Computed values

| crystal | case | theory | remark | result |
|---|---|---|---|---|
| bare TiN(100) | bis(ethylbenzene)molybdenum adsorbed on a full inhibitor layer of butanal (bound by butanal → C4H7O* + ½ H2; 5.6 per nm²), less one molecule per cell,, 1.78 nm² cell | transition-state theory on rev-vdW-DF2//r2SCAN+rVV10 | not checked against measurements; with estimated vibrations | Arrhenius activation energy of molecular desorption (250 °C) 0.65 eV; log10 of the rate constant of molecular desorption in s⁻¹ (150 °C) 10.7; log10 of the rate constant of molecular desorption in s⁻¹ (250 °C) 12.2 |
| amorphous SiO2 surface bearing 4.1 OH groups per nm² | (1-ethyl-1,4-cyclohexadiene)(ethylbenzene)ruthenium adsorbed, cell footprint 1.45 nm² | transition-state theory on r2SCAN+rVV10 | not checked against measurements; one patch of a glass that a learned potential made; the reference surface relaxed to a lower form; the slab has a lower form | Arrhenius activation energy of molecular desorption (250 °C) 1.12 eV; log10 of the prefactor of molecular desorption in s⁻¹ (250 °C) 18.8; log10 of the rate constant of molecular desorption in s⁻¹ (150 °C) 5.3; log10 of the rate constant of molecular desorption in s⁻¹ (250 °C) 7.9; log10 of the rate constant of molecular desorption in s⁻¹ (350 °C) 9.6; log10 of the rate constant of molecular desorption in s⁻¹ (450 °C) 10.9 |
| pristine Ru(0001) | tricarbonyl(trimethylenemethane)ruthenium adsorbed on a full inhibitor layer of trimethoxy(propyl)silane (bound by Si(nPr)(OMe)3 → SiC6H15O3* + ½ H2; 1.9 per nm²), less one molecule per cell,, cell footprint 1.57 nm² | transition-state theory on optB88-vdW//r2SCAN+rVV10 | not checked against measurements; with estimated vibrations | Arrhenius activation energy of molecular desorption (250 °C) 0.94 eV; log10 of the rate constant of molecular desorption in s⁻¹ (150 °C) 7.0; log10 of the rate constant of molecular desorption in s⁻¹ (250 °C) 9.2; log10 of the rate constant of molecular desorption in s⁻¹ (350 °C) 10.6 |
| pristine W(110) | tetraisopropoxohafnium adsorbed, cell footprint 1.48 nm² | transition-state theory on r2SCAN+rVV10 | - | Arrhenius activation energy of molecular desorption (250 °C) 4.01 eV; log10 of the prefactor of molecular desorption in s⁻¹ (250 °C) 23.0; log10 of the rate constant of molecular desorption in s⁻¹ (150 °C) -24.8; log10 of the rate constant of molecular desorption in s⁻¹ (250 °C) -15.6; log10 of the rate constant of molecular desorption in s⁻¹ (350 °C) -9.5; log10 of the rate constant of molecular desorption in s⁻¹ (450 °C) -5.0 |